First-principles data

When MgCd4S3Te2 in R3m, #160 (under uniaxial strain of +3% in the [0001] direction) is calculated with HSE06, the calculated band gap is 0.84 eV. We ran r2SCAN+rVV10 on WMo2Se4Te2 in P3m1 (+3.6% uniaxial strain along [11-20], other dimensions held) and found that its calculated band gap is 0.46 eV. When WMo5N3 in P3m1, #156 (+1% equibiaxial strain in (0001)) is calculated with HSE06, the calculated band gap is 0.00 eV. When AgGa2PSe2 in I-4m2 is calculated with HSEsol, the calculated band gap is 1.20 eV. When Mo (phase not stated) is measured, the band gap is 0 eV (a metal, no gap). When fcc molybdenum is calculated with AM05+SOC, the calculated band gap is 0.00 eV. When W3MoSe6Te2 in Pmm2, #25 (applied [010]–[001] shear of +6.75%) is calculated with GW (G0W0@PBE), the calculated band gap is 1.24 eV. We ran HLE17 on C10H8I2N2Pt in C2/c, #15 (under an applied pressure of 1 GPa) and found that its calculated band gap is 1.81 eV. When KLiSn4Cl10 in I422, #97 is calculated with HSE06@PBE, the calculated band gap is 3.75 eV.